{"compound": "SrAu2ZnSn", "space_group": "I-4m2, no. 119", "method": "PET-OMAD-S (machine-learned potential)", "B_0 [GPa]": 69}
{"compound": "InGa4AlP6", "space_group": "Pmm2", "system": "neutral Al-on-Ga antisite (site 4 of 4), 24-atom cell, from the pure elements", "method": "r2SCAN+rVV10", "ΔE_f [eV]": -0.4}
{"compound": "FeSi (iron monosilicide)", "space_group": "Pm-3m, no. 221", "system": "silver replacing iron, 12.5% Ag", "method": "DFT (LDA)", "spin polarization near the Fermi level [%]": 11.83, "total spin magnetic moment of the cell [Bohr magnetons]": 0.916, "largest local magnetic moment (spin contribution) [Bohr magnetons]": 0.504}
{"compound": "FeNiAs", "space_group": "P-62m, no. 189", "system": "copper replacing nickel, 1 in 9", "method": "DFT (r2SCAN)", "remark": "not the ground state; doubtful: it relaxed to a cell whose proportions differ from the given one's by over 8%", "electronic density of states near the Fermi level (within about 0.4 eV) [states/eV per atom]": 0.537, "spin polarization near the Fermi level [%]": -19.35, "total spin magnetic moment of the cell [Bohr magnetons]": 25.05, "largest local magnetic moment (spin contribution) [Bohr magnetons]": 2.961}
{"compound": "Ca2VO3", "space_group": "C2/m, no. 12", "system": "neutral calcium monovacancy, 48-atom cell, from the pure elements", "method": "DFT-PBEsol", "ΔE_f [eV]": 2.4}
{"compound": "HfPdCu", "system": "(110) film, about 7 Å thick, with Mn for the outermost Cu", "method": "DFT (r2SCAN)", "net spin moment [Bohr magnetons per atom]": 0.9}
{"compound": "Ga3N2P(110) surface", "space_group": "Cmc21, no. 36", "system": "10.2 Å film", "method": "hybrid DFT (HSE06)", "electron affinity [eV]": 3.7}
{"compound": "ZrIrPdAl", "space_group": "F-43m", "system": "(110) surface, 6.7 Å film", "method": "PBEsol+DMFT", "calculated bandgap [eV]": 0.0}
{"compound": "Pb3Sn3S2Se4(10-10) surface", "space_group": "P-3m1, no. 164", "system": "10.9 Å film", "method": "DFT-PBEsol", "calculated bandgap [eV]": 0.4}
{"compound": "FeCo2Pt", "system": "(100) film, about 7 Å thick, with Ru for the outermost Fe", "method": "HISS", "calculated bandgap [eV]": 0.0}
{"compound": "Y5PdIn4(110) surface", "space_group": "P4/mmm, no. 123", "system": "5.0 Å film", "method": "hybrid DFT (HSE06)", "electronic density of states near the Fermi level (within about 0.2 eV) [states/eV per atom]": 0.682}
{"compound": "cubic hafnium pyrovanadate", "space_group": "Pa-3, no. 205", "system": "carbon replacing oxygen (next to 2 V), 1 in 28", "method": "DFT-PBEsol", "total spin magnetic moment of the cell [Bohr magnetons]": 2}
{"compound": "ordered Ga0.75Al0.25As0.5Sb0.5", "space_group": "P1, no. 1", "system": "neutral gallium-on-arsenic antisite (next to 1 Al and 3 Ga), 32-atom cell", "method": "r2SCAN+D4", "remark": "doubtful: the moment doesn't fit the electron count, so bands are partly filled on this k-mesh", "calculated energy of the lowest unoccupied state relative to the highest occupied state [eV]": 0.000}
{"compound": "BaCu2Al3", "space_group": "Cmcm, no. 63", "method": "DFT (r2SCAN)", "unit cell dimension a [angstrom]": 10.90, "lattice parameter b [angstrom]": 8.101, "c [angstrom]": 5.179}
{"compound": "Sr3SiS", "space_group": "Imma, no. 74", "method": "DFT-PBEsol", "B_0 [GPa]": 35}
{"compound": "rock-salt InAs", "space_group": "Fm-3m", "system": "Si substituting for As, 1 in 16", "method": "DFT (r2SCAN)", "electronic density of states near the Fermi level (within about 0.4 eV) [states/eV per atom]": 0.520}